Computed values

DFT-HSE06 run on AlSiTe in R-3m finished: formation energy = -0.33 eV/atom
r2SCAN+rVV10 run on Ga2SiTe in I-42d finished: net magnetic moment = 0.00 μB/atom
r2SCAN+rVV10 run on Ni2N (dinickel nitride) in P4/mmm finished: formation energy = 0.05 eV/atom
DFT-r2SCAN run on SrAl4O7 (strontium dialuminate) in C2/c finished: electronic permittivity by r2SCAN = 2.65
DFT-r2SCAN run on La5Si3 in I4/mcm finished: formation energy = -0.68 eV/atom
DFT-r2SCAN run on Mg4S5Zn in R3m finished: density = 2.43 g/cm³, energy above competing phases = 35 meV/atom, cohesive energy = 3.81 eV/atom
r2SCAN+rVV10 run on As3Ge2Mg2P in C2 finished: formation energy = -0.35 eV/atom
DFT-r2SCAN run on BaPtAs2 in Cmcm finished: formation energy = -0.97 eV/atom
r2SCAN+rVV10 run on AgGe2Te3 (105) in Immm finished: surface energy = 0.44 J/m2
DFT-r2SCAN run on ZrSi2-type Ge2Lu finished: bulk modulus = 81 GPa
Boltzmann equation in r2SCAN+rVV10, with Cs's mass set to 39.1 run on CsK2SnTe3 in P2_1/c, temperature: 300, mass of: Cs, mass: 39.1 finished: share of the lattice thermal conductivity that is tunnelling between modes at 300 K by the Boltzmann equation in r2SCAN, with one element's mass changed = 46.00 %, share of the heat-carrying phonons' scattering that is by four-phonon collisions at 300 K by the Boltzmann equation in r2SCAN, with one element's mass changed = 20.0 %, free path beyond which half of the heat is carried at 300 K by the Boltzmann equation in r2SCAN, with one element's mass changed = 8.1 nm, lattice thermal conductivity along a at 300 K by the Boltzmann equation in r2SCAN, with one element's mass changed = 0.23 W/(m K), lattice thermal conductivity along b at 300 K by the Boltzmann equation in r2SCAN, with one element's mass changed = 0.23 W/(m K), lattice thermal conductivity along c at 300 K by the Boltzmann equation in r2SCAN, with one element's mass changed = 0.24 W/(m K)
DFT-r2SCAN run on AlMg2Zn3 in R-3m finished: volume = 16.6 Å³/atom
BSE on r2SCAN run on perovskite BiO3Sr, element: O, site: O3 finished: depth of the O K edge's first peak under the conduction band by the Bethe-Salpeter equation = 0.5 eV, linear dichroism of the O K edge = 3.73 Mb
DFT-HSE06 run on AlK3O3 in C2/m finished: formation energy = -2.00 eV/atom
DFT-r2SCAN run on NbSnTi2 in Cmcm finished: formation energy = -0.36 eV/atom
DFT-r2SCAN run on MgTe5Zn4 in P3m1 finished: lattice thermal conductivity in its best direction at 300 K by the Boltzmann equation in r2SCAN = 11.75 W/(m K)